Calculated properties

gaseous HfF(NH2), name: amidofluorohafnium by ωB97X-D3(BJ) -> Hf-F distance 1.901 Å, Hf-N distance 1.994 Å, F-Hf-N angle 128 degrees
gaseous HfF(NH3)⁻, triplet, anion of: amminefluorohafnium by ωB97X-D3(BJ) (remark: a ground state's spin is unsure; more diffuse functions might bind the anion more) -> Hf-F distance 1.939 Å, Hf-N distance 2.343 Å, F-Hf-N angle 174 degrees
gaseous HfF(OH)2⁺, singlet, cation of: fluorodihydroxohafnium by ωB97X-D3(BJ) -> Hf-F distance 1.872 Å, Hf-O distance (center to ligand) 1.864 Å, F-Hf-O angle 112 degrees, O-Hf-O angle 114 degrees
product complex for the gas-phase ligand-exchange reaction HfF4 + AlCl3 → HfClF3 + AlCl2F, singlet by ωB97X-D3(BJ) -> Hf-F distance (bond that the reaction breaks) 2.15 Å, Hf-F Mayer bond order (bond that the reaction breaks) 0.42, Al-Cl distance (bond that the reaction breaks) 4.37 Å, Al-Cl Mayer bond order (bond that the reaction breaks) 0.00, Hf-Cl distance (bond that the reaction forms) 2.32 Å, Hf-Cl Mayer bond order (bond that the reaction forms) 1.18
gaseous HfF4(NH3), name: amminetetrafluorohafnium by ωB97X-D3(BJ) -> Hf-F distance (center to ligand) 1.929 Å, Hf-N distance 2.425 Å, smallest F-Hf-F angle 100 degrees, largest F-Hf-F angle 117 degrees, smallest F-Hf-N angle 80 degrees, largest F-Hf-N angle 180 degrees
gaseous HfF2⁺, doublet, cation of: hafnium difluoride by ωB97X-D3(BJ) -> Hf-F distance (center to ligand) 1.833 Å, F-Hf-F angle 109 degrees
gaseous HfF3(NMe2)⁺, doublet, cation of: (dimethylamido)trifluorohafnium by ωB97X-D3(BJ) (remark: a structure keeps a stray imaginary mode) -> Hf-F distance (center to ligand) 1.878 Å, Hf-N distance 2.209 Å, smallest F-Hf-F angle 114 degrees, largest F-Hf-F angle 115 degrees, smallest F-Hf-N angle 103 degrees, largest F-Hf-N angle 104 degrees
HfF4 + HCOOH → Hf(HCOO)F3 + HF (gas-phase protonolysis) by ωB97X-D3(BJ) -> Hf-F distance (reacting bond in the first reactant) 1.90 Å, Hf-F Mayer bond order (reacting bond in the first reactant) 0.98, Hirshfeld charge on the Hf in the first reactant 1.07 e, H-O distance (reacting bond in the second reactant) 0.97 Å, H-O Mayer bond order (reacting bond in the second reactant) 0.95
gaseous HfF3(OH)⁺, doublet, cation of: trifluoro(hydroxo)hafnium by ωB97X-D3(BJ) -> Hf-F distance (center to ligand) 1.862 Å, Hf-O distance 2.266 Å, smallest F-Hf-F angle 113 degrees, largest F-Hf-F angle 114 degrees, smallest F-Hf-O angle 102 degrees, largest F-Hf-O angle 109 degrees
gaseous HfF, name: hafnium monofluoride by ωB97X-D3(BJ) -> Hf-F distance 1.874 Å
product complex for the gas-phase ligand-exchange reaction HfF4 + TiCl4 → HfClF3 + TiCl3F, singlet by ωB97X-D3(BJ) -> Hf-F distance (bond that the reaction breaks) 2.20 Å, Hf-F Mayer bond order (bond that the reaction breaks) 0.31, Ti-Cl distance (bond that the reaction breaks) 4.52 Å, Ti-Cl Mayer bond order (bond that the reaction breaks) 0.00, Hf-Cl distance (bond that the reaction forms) 2.33 Å, Hf-Cl Mayer bond order (bond that the reaction forms) 1.12
HfF4 + CH3OH → Hf(CH3O)F3 + HF (gas-phase protonolysis) by ωB97X-D3(BJ) -> Hf-F distance (reacting bond in the first reactant) 1.90 Å, Hf-F Mayer bond order (reacting bond in the first reactant) 0.98, Hirshfeld charge on the Hf in the first reactant 1.07 e, H-O distance (reacting bond in the second reactant) 0.96 Å, H-O Mayer bond order (reacting bond in the second reactant) 0.98